compound & symmetry & functional & net moment [μB per atom] \\
\hline
C$_{13}$H$_{11}$FeN$_{2}$O$_{9}$ & P$\bar{1}$ & r2SCAN+rVV10 & 0.0 \\